PBE0-D3(BJ) on r²SCAN+rVV10 geometries predicts that one H2O molecule in glassy SiO₂ of low density (one amorphous cell, at its Si9O9 ring bottleneck, nearest atom 2.33 Å from the center in the gas-free matrix, minimum penetrant–matrix distance H–O 1.86 Å) (remark: not checked against measurements; the glass is a bond-switching model) has a barrier to permeation (highest point of the easiest path through the glass, relative to the free gas) of 0.08 eV and a barrier to diffusion (highest point of the easiest path through the glass, relative to the lowest site) of 0.43 eV.
rev-vdW-DF2 on r²SCAN+rVV10 geometries predicts that one He atom in H-free amorphous silicon oxycarbide with 9 at.% C (Si₄₂C₁₀O₆₄ model) (one amorphous cell, at its Si7O7 ring bottleneck, nearest atom 2.3 Å from the center in the gas-free matrix, minimum penetrant–matrix distance He–O 2.38 Å) (remark: not checked against measurements; the glass is a bond-switching model) has a barrier to permeation (highest point of the easiest path through the glass, relative to the free gas) of 0.16 eV and a barrier to diffusion (highest point of the easiest path through the glass, relative to the lowest site) of 0.21 eV.
r²SCAN on r²SCAN+rVV10 geometries predicts that one triplet O2 molecule in carbon-doped oxide (SiCOH) with one CH3 for every three Si (amorphous Si₃₀C₁₀O₅₅H₃₀ model) (at the bottleneck of one simulation cell, centered 1.83 Å from the nearest atom of the unperturbed glass, shortest guest–host contact O···H 2.46 Å) (remark: not checked against measurements; the glass is a bond-switching model; the search can miss sites where the gas takes an electron or reacts) has a barrier to permeation (highest point of the easiest path through the glass, relative to the free gas) of 0.11 eV and a barrier to diffusion (highest point of the easiest path through the glass, relative to the lowest site) of 0.18 eV.
r²SCAN on r²SCAN+rVV10 geometries gives one Kr atom in amorphous SiBCN (hydrogen content 8 at.%, cell composition Si₂₈B₂₄N₅₄C₈H₁₀) (remark: not checked against measurements; the glass is a bond-switching model) a barrier to permeation (highest point of the easiest path through the glass, relative to the free gas, median over 5 cells) of 2.51 eV.
rev-vdW-DF2 on r²SCAN+rVV10 geometries predicts that one NH3 molecule in a-SiC:H with 42 at.% H (modeled as Si₄₀C₄₄H₆₀) (in the limiting constriction of one cell, whose centre lies 1.47 Å from the nearest atom of the undistorted network, shortest contact 1.58 Å for H···H) (remark: not checked against measurements; the glass is a bond-switching model; a lower path may be missing) has a barrier to permeation (highest point of the easiest path through the glass, relative to the free gas) of 1.91 eV and a barrier to diffusion (highest point of the easiest path through the glass, relative to the lowest site) of 1.83 eV.
r²SCAN on r²SCAN+rVV10 geometries predicts that one N2 molecule in hydrogenated amorphous silicon carbonitride (SiCN:H) with 21% H (modelled as Si46N32C26H28) (at one cell's bottleneck, in a ring of 11 Si, 5 C and 6 N atoms, centred 1.77 Å from the nearest atom of the undisturbed glass, closest contact N to H 2.08 Å) (remark: not checked against measurements; the glass is a bond-switching model; for the intact gas, which may also react with the glass; the top is approximate, as no saddle converged) has a barrier to permeation (highest point of the easiest path through the glass, relative to the free gas) of 0.91 eV.
r²SCAN on r²SCAN+rVV10 geometries predicts that one NH3 molecule in hydrogenated amorphous silicon, with 10% H (modelled as H12Si108) (at one cell's bottleneck, in a ring of 12 Si atoms, centred 2.25 Å from the nearest atom of the undisturbed glass, closest contact H to H 1.79 Å) (remark: not checked against measurements; a learned potential made the glass; bonds of the glass change; for the intact gas, which may also react with the glass; another electronic state may be lower; a lower path may be missing) has a barrier to permeation (highest point of the easiest path through the glass, relative to the free gas) of 2.87 eV.
r²SCAN+rVV10 gives one Ne atom in OSG (SiCOH) with two methyl groups per three Si atoms (modeled as Si₂₇C₁₈O₄₅H₅₄) (at the bottleneck of one simulation cell, centered 1.91 Å from the nearest atom of the unperturbed glass, shortest guest–host contact Ne···H 2.45 Å) (remark: not checked against measurements; the glass is a bond-switching model; a lower path may be missing) a barrier to permeation (highest point of the easiest path through the glass, relative to the free gas) of -0.01 eV, a barrier to diffusion (highest point of the easiest path through the glass, relative to the lowest site) of 0.13 eV and a zero-point correction to the barrier to permeation of 0.01 eV.
r²SCAN+rVV10 predicts that one NH3 molecule in amorphous organosilica (SiCOH) with a quarter of its siloxane linkages replaced by Si-CH₂-Si (represented by Si₃₂C₁₆O₄₈H₃₂) (remark: not checked against measurements; the glass is a bond-switching model; in some cells a lower path may be missing, or the top is approximate, as no saddle converged, or what the saddle joins is unconfirmed) has a barrier to permeation (highest point of the easiest path through the glass, relative to the free gas, median over 5 cells) of 0.27 eV, a barrier to permeation with zero-point energy (highest point of the easiest path through the glass, relative to the free gas, median over 5 cells) of 0.36 eV, a barrier to diffusion (highest point of the easiest path through the glass, relative to the lowest site, median over 5 cells) of 0.75 eV and a barrier to diffusion with zero-point energy (highest point of the easiest path through the glass, relative to the lowest site, median over 5 cells) of 0.79 eV.
PBE0-D3(BJ) on r²SCAN+rVV10 geometries gives one CH4 molecule in amorphous Si₄₄N₆₂H₂₆ (a model of SiN:H at 20 at.% H concentration) (single-cell bottleneck, ring: 9 Si + 9 N, centre to nearest atom of unperturbed glass: 1.72 Å, shortest contact: H–H 1.74 Å) (remark: not checked against measurements; the glass is a bond-switching model) a barrier to permeation (highest point of the easiest path through the glass, relative to the free gas) of 1.50 eV and a barrier to diffusion (highest point of the easiest path through the glass, relative to the lowest site) of 1.93 eV.
PBE0-D3(BJ) on r²SCAN+rVV10 geometries predicts that one N2 molecule in fluorinated silicate glass (SiOF) containing 7 at.% F (Si₃₆F₈O₆₈ cell) (one amorphous cell, at its Si11O11 ring bottleneck, nearest atom 2.09 Å from the center in the gas-free matrix, minimum penetrant–matrix distance N–O 2.66 Å) (remark: not checked against measurements; the glass is a bond-switching model) has a barrier to permeation (highest point of the easiest path through the glass, relative to the free gas) of 0.62 eV and a barrier to diffusion (highest point of the easiest path through the glass, relative to the lowest site) of 0.86 eV.
r²SCAN+rVV10 predicts that one CH4 molecule in BPSG dielectric containing three boron and two phosphorus atoms per 14 silicon atoms (represented by Si₂₈B₆P₄O₇₅) (site: bottleneck of one cell, ring atoms: 7 Si, 1 B, 3 P, 11 O, center to nearest atom of undisturbed glass: 2.22 Å, closest contact: H–O 2.15 Å) (remark: not checked against measurements; the glass is a bond-switching model) has a barrier to permeation (highest point of the easiest path through the glass, relative to the free gas) of 0.89 eV, a barrier to diffusion (highest point of the easiest path through the glass, relative to the lowest site) of 1.21 eV and a zero-point correction to the barrier to permeation of 0.12 eV.
r²SCAN on r²SCAN+rVV10 geometries gives one Kr atom in hydrogenated amorphous silicon carbonitride (SiCN:H) with 39% H (modelled as Si36N22C28H54) (at one cell's bottleneck, centred 1.34 Å from the nearest atom of the undisturbed glass, closest contact Kr to H 2.40 Å) (remark: not checked against measurements; the glass is a bond-switching model) a barrier to permeation (highest point of the easiest path through the glass, relative to the free gas) of 2.54 eV and a barrier to diffusion (highest point of the easiest path through the glass, relative to the lowest site) of 2.62 eV.
r²SCAN+rVV10 predicts that one NH3 molecule in amorphous SiOCN (hydrogen content 11 at.%, cell composition Si₄₀O₄₀N₁₈C₁₀H₁₄) (at the bottleneck of a single glass model, ring made of 10 Si, 4 C and 6 O, centered 1.13 Å from the nearest atom of the undeformed glass, closest gas–glass pair H–H at 1.95 Å) (remark: not checked against measurements; the glass is a bond-switching model) has a barrier to permeation (highest point of the easiest path through the glass, relative to the free gas) of 0.51 eV, a barrier to diffusion (highest point of the easiest path through the glass, relative to the lowest site) of 1.16 eV and a zero-point correction to the barrier to permeation of 0.10 eV.
PBE0-D3(BJ) on r²SCAN+rVV10 geometries predicts that one He atom in non-crystalline Al₂SiO₅ (closest guest–host pair He···O at 2.11 Å, in one cell's bottleneck, bounded by a ring of 4 Al, 2 Si and 6 O and centred 1.73 Å from the nearest atom of the glass without the guest) (remark: not checked against measurements; a learned potential made the glass) has a barrier to permeation (highest point of the easiest path through the glass, relative to the free gas) of 0.92 eV and a barrier to diffusion (highest point of the easiest path through the glass, relative to the lowest site) of 0.93 eV.
PBE0-D3(BJ) on r²SCAN+rVV10 geometries gives one Ar atom in Si₃₆O₇₅H₆ model of amorphous SiO₂ with a 1:6 OH-to-Si ratio (at the bottleneck of one simulation cell, centered 0.73 Å from the nearest atom of the unperturbed glass, shortest guest–host contact Ar···H 2.52 Å) (remark: not checked against measurements; the glass is a bond-switching model) a barrier to permeation (highest point of the easiest path through the glass, relative to the free gas) of 1.02 eV and a barrier to diffusion (highest point of the easiest path through the glass, relative to the lowest site) of 1.19 eV.
rev-vdW-DF2 on r²SCAN+rVV10 geometries gives one HF molecule in methyl-terminated OSG (SiCOH) with Me/Si = 1.0 (Si₂₂C₂₂O₃₃H₆₆ cell) (at the bottleneck of one simulation cell, centered 0.51 Å from the nearest atom of the unperturbed glass, shortest guest–host contact H···O 1.57 Å) (remark: not checked against measurements; the glass is a bond-switching model; a lower path may be missing) a barrier to permeation (highest point of the easiest path through the glass, relative to the free gas) of -0.06 eV and a barrier to diffusion (highest point of the easiest path through the glass, relative to the lowest site) of 0.49 eV.
r²SCAN on r²SCAN+rVV10 geometries gives one Cl2 molecule in non-crystalline Si₄O₅N₂ (diffusion bottleneck of a single cell, ring with 6 Si, 3 N and 3 O, center 1.85 Å from the nearest atom of the guest-free host, shortest contact d(Cl–Si) = 2.66 Å) (remark: not checked against measurements; a learned potential made the glass; for the intact gas, which may also react with the glass) a barrier to permeation (highest point of the easiest path through the glass, relative to the free gas) of 3.20 eV and a barrier to diffusion (highest point of the easiest path through the glass, relative to the lowest site) of 3.21 eV.
r²SCAN+rVV10 gives one H2O molecule in SiOₓ glass (x = 1.5, simulated as Si₄₄O₆₆) (remark: not checked against measurements; the glass is a bond-switching model) a barrier to permeation (highest point of the easiest path through the glass, relative to the free gas, median over 5 cells) of 0.22 eV, a barrier to permeation with zero-point energy (highest point of the easiest path through the glass, relative to the free gas, median over 5 cells) of 0.34 eV, a barrier to diffusion (highest point of the easiest path through the glass, relative to the lowest site, median over 5 cells) of 0.89 eV and a barrier to diffusion with zero-point energy (highest point of the easiest path through the glass, relative to the lowest site, median over 5 cells) of 0.91 eV.
r²SCAN on r²SCAN+rVV10 geometries gives one He atom in amorphous Al3O3N (at one cell's bottleneck, in a ring of 4 Al, 1 N and 3 O atoms, centred 1.7 Å from the nearest atom of the undisturbed glass, closest contact He to Al 1.87 Å) (remark: not checked against measurements; a learned potential made the glass) a barrier to permeation (highest point of the easiest path through the glass, relative to the free gas) of 1.93 eV and a barrier to diffusion (highest point of the easiest path through the glass, relative to the lowest site) of 1.54 eV.
r²SCAN+rVV10 gives one Cl2 molecule in Si₃₂P₄O₇₄ supercell representing PSG with Si/P = 8 (at the bottleneck of one simulation cell, centered 2.1 Å from the nearest atom of the unperturbed glass, shortest guest–host contact Cl···O 2.73 Å) (remark: not checked against measurements; the glass is a bond-switching model; what the saddle joins is unconfirmed; the top is approximate, as no saddle converged) a barrier to permeation (highest point of the easiest path through the glass, relative to the free gas) of 1.11 eV, a barrier to diffusion (highest point of the easiest path through the glass, relative to the lowest site) of 1.61 eV and a zero-point correction to the barrier to permeation of 0.04 eV.
r²SCAN+rVV10 gives one He atom in non-crystalline HfO₂ (at the bottleneck of one cell, in a ring of 4 Hf and 4 O atoms, centered 1.2 Å from the nearest atom of the unperturbed glass, shortest contact He–Hf 2.06 Å) (remark: not checked against measurements; a learned potential made the glass; bonds of the glass change) a barrier to permeation (highest point of the easiest path through the glass, relative to the free gas) of 1.97 eV, a barrier to diffusion (highest point of the easiest path through the glass, relative to the lowest site) of 1.78 eV and a zero-point correction to the barrier to permeation of 0.08 eV.
PBE0-D3(BJ) on r²SCAN+rVV10 geometries predicts that one NH3 molecule in hydrogenated amorphous carbon (a-C:H, 36 at.% H, C₉₆H₅₄ cell) (bottleneck of one supercell, 27-atom C ring, centered 1.45 Å from the nearest atom of the pristine host, shortest guest–host distance 1.68 Å for H···H) (remark: not checked against measurements; the glass is a bond-switching model; for the intact gas, which may also react with the glass) has a barrier to permeation (highest point of the easiest path through the glass, relative to the free gas) of 1.51 eV and a barrier to diffusion (highest point of the easiest path through the glass, relative to the lowest site) of 1.59 eV.
r²SCAN on r²SCAN+rVV10 geometries gives one triplet O2 molecule in non-crystalline HfSiO₄ (bottleneck in one amorphous cell, ringed by 3 Hf, 4 Si and 7 O atoms, centred 1.88 Å from the closest atom of the unperturbed matrix, shortest contact d(O–O) = 2.37 Å) (remark: not checked against measurements; a learned potential made the glass; bonds of the glass change; the search can miss sites where the gas takes an electron or reacts; the energy may include a settling of the glass) a barrier to permeation (highest point of the easiest path through the glass, relative to the free gas) of 1.72 eV and a barrier to diffusion (highest point of the easiest path through the glass, relative to the lowest site) of 1.60 eV.